First-principles data

GaH4Br (P1) was studied in r2SCAN+rVV10, where its electron mass (along a) equals 0.69 m_e, its electron mass (at 2° from the normal to the ac plane) equals 1.5 m_e and its electron mass (at 2° from the normal to the ab plane) equals 2.7 m_e.

Within r²SCAN, GaPd₆Ba₂Si (C2/m) is found to have a nearest neighbours (Pd–Si) of 2.39 Å, a nearest neighbours (Pd–Ga) of 2.54 Å and a nearest neighbours (Ba–Pd) of 3.19 Å.